Calculated properties

compound & symmetry & case & method & remark & hole effective mass (harmonic mean over directions) [m0] \\
\hline
orthorhombic Sr$_{2}$HfZrO$_{6}$ & Pmm2 & - & r2SCAN & doubtful & 1.254 \\
rhombohedral Li$_{16}$TaNbP$_{8}$O & R3 & (0001)-plane biaxial strain: +1% & PBEsol & doubtful: the k-points may have missed a band edge, or a crossing of bands & 1.172 \\